| compound | symmetry | system | theory | remark | distance from the C atom to its nearest neighbour, Be (charge -2) [Å] | displacement of the C atom from the lattice site (charge -2) [Å] |
|---|---|---|---|---|---|---|
| wurtzite BeO | P63mc | C on O's site | hybrid DFT (HSE06) | this charge state isn't settled | 1.65 | 0.12 |